{"compound": "TiGa6AlAs8", "space_group": "P1", "system": "close pair", "method": "r2SCAN meta-GGA", "remark": "doubtful: the reference from which the result counts may be unsound", "pairwise interaction energy ΔE_int (positive = repulsive) [eV]": -0.332}
{"compound": "Rb2HgC4N4", "space_group": "I41/amd", "system": "neutral C-on-N antisite, 44-atom cell, from the pure elements", "method": "r2SCAN+rVV10", "ΔEf [eV]": 5.03}
{"compound": "monoclinic HfSn₃O₈", "space_group": "P2", "method": "OFR2", "remark": "doubtful: it includes the strain energy of another functional's geometry", "ΔE_mix vs. Pbcn SnO₂ and Pbcn HfO₂ [meV/atom]": 9.509}
{"compound": "TaSnSe4", "space_group": "C2/m", "system": "sheet, 1 layer", "method": "rVV10", "energy of cleavage [J m-2]": 0.42}
{"compound": "cubic Fe₅Si₃", "space_group": "Im-3m", "system": "Mn_Fe (next to 8 Fe), 5% Mn substitution", "method": "DFT (PBEsol)", "electronic DOS in a window of about ±0.4 eV centered on the Fermi energy [states/eV per atom]": 0.567, "spin polarisation in the vicinity of the Fermi level [%]": 32.27, "net spin magnetisation per cell [μB]": 14.55, "max. atomic spin moment ms [μB]": 2.501}
{"compound": "tetragonal HfZr₁₂Zn₃", "space_group": "P4/mmm", "system": "Hf_Zr× (site 1 of 5), 32-atom simulation cell", "method": "r2SCAN meta-GGA", "electronic DOS in a window of about ±0.4 eV centered on the Fermi energy [states/eV per atom]": 0.966}
{"compound": "orthorhombic ordered Cd₀.₂₅Zn₀.₇₅Se₀.₅Te₀.₅", "space_group": "Amm2", "system": "Al_Zn (site 1 of 2), 8.33% Al substitution", "method": "HSE06 hybrid DFT", "calculated maximum bandgap in the neighbourhood of the Fermi energy [eV]": 1.352, "calculated electronic gap between occupied and empty levels [eV]": 0.000}
{"compound": "ZrNbMo2Cr4C4", "space_group": "I4mm", "method": "DFT (PBEsol)", "calculated bandgap [eV]": 0.00}
{"compound": "orthorhombic ordered In₀.₈Al₀.₂P₀.₈Sb₀.₂", "space_group": "Imm2", "system": "Sb_P× (site 4 of 4), 30-atom simulation cell", "method": "HISS", "calculated maximum bandgap in the neighbourhood of the Fermi energy [eV]": 1.319, "calculated electronic gap between occupied and empty levels [eV]": 1.319}
{"compound": "L12 TiPt₃", "space_group": "Pm-3m", "system": "Zr_Ti, 12.5% Zr substitution", "method": "vdW-DF-cx", "electronic DOS in a window of about ±0.4 eV centered on the Fermi energy [states/eV per atom]": 0.641}
{"compound": "triclinic ordered WSe₁.₅Te₀.₅", "space_group": "P1", "system": "S_Se (site 5 of 6), site fraction 1/12", "method": "rVV10", "ΔE_sub [eV]": -0.61}
{"compound": "In3GaNAs3", "space_group": "Cm", "system": "(010) surface, 4.0 Å film", "method": "HSE06 hybrid DFT", "CBM depth below vacuum [eV]": 3.42}
{"compound": "rhombohedral Ti₂Pd₂Sn(0001) surface", "space_group": "R-3m", "system": "9.5 Å thin film", "method": "vdW-DF", "remark": "doubtful: it includes the strain energy of another functional's geometry", "surface energy per unit area [J m-2]": 1.59}
{"compound": "tetragonal VNi₅As", "space_group": "P4/mmm", "method": "DFT-LDA", "electronic DOS in a window of about ±0.4 eV centered on the Fermi energy [states/eV per atom]": 0.958, "spin polarisation in the vicinity of the Fermi level [%]": 5.72, "max. atomic spin moment ms [μB]": 0.213}
{"compound": "Hf2GaC", "space_group": "R3m", "system": "neutral Hf vacancy (site 2 of 2), 28-atom cell, from the pure elements", "method": "LAK", "remark": "doubtful: it includes the strain energy of another functional's geometry", "ΔEf [eV]": 4.92}
{"compound": "monoclinic H₄FeO₂Br₂", "space_group": "C2/m", "method": "PBEsol+DMFT", "maximum long-time d-shell magnetic moment in the paramagnetic phase [μB]": 3.869, "largest unscreened (instantaneous) d-shell local moment [μB]": 3.887}
{"compound": "wolframite NiWO₄", "system": "Fe_W, site fraction 1/4", "method": "DFT (PBEsol)", "remark": "not the ground state; doubtful: the moment doesn't fit the electron count, so bands are partly filled on this k-mesh", "calculated electronic gap between occupied and empty levels [eV]": 0.000}
{"compound": "monoclinic CuAg₃Cd₂Si₂S₄Te₄", "space_group": "C2", "method": "HSE06 hybrid DFT", "volume per atom [Å³ per atom]": 26.0}
{"compound": "Ba2TiRuO6", "space_group": "P4/mmm", "system": "F substituting for O (next to 2 Ru), 1 in 18", "method": "r2SCAN meta-GGA", "electronic DOS in a window of about ±0.4 eV centered on the Fermi energy [states/eV per atom]": 0.330}
{"compound": "orthorhombic FeCu₃O₆", "space_group": "Cmmm", "system": "F_O (4-fold site), site fraction 1/18", "method": "DFT (PBEsol)", "remark": "not the ground state; doubtful", "ΔE_sub [eV]": -1.31}
{"compound": "tetragonal MnCo₄Ge₆(001) surface", "space_group": "I-42m", "system": "4.3 Å thin film", "method": "PBEsol+SOC", "surface energy per unit area [J m-2]": 1.73}
{"compound": "monoclinic SrLa₂Ag₂Al₇", "space_group": "C2/m", "system": "Hᵢ×, 36-atom simulation cell", "method": "r2SCAN meta-GGA", "displacement d_max of the most displaced host atom [angstrom]": 0.095}
{"compound": "trigonal ordered Sn₀.₂₅Ge₀.₆₈₇₅Si₀.₀₆₂₅", "space_group": "P3m1", "method": "r2SCAN meta-GGA", "cell length a [angstrom]": 4.152, "c-axis length [angstrom]": 27.45}
{"compound": "orthorhombic Sr₂Bi₃(001) surface", "space_group": "Pnna", "system": "13.1 Å thin film", "method": "HSEsol", "remark": "doubtful: it includes the strain energy of another functional's geometry", "surface energy per unit area [J m-2]": 0.66}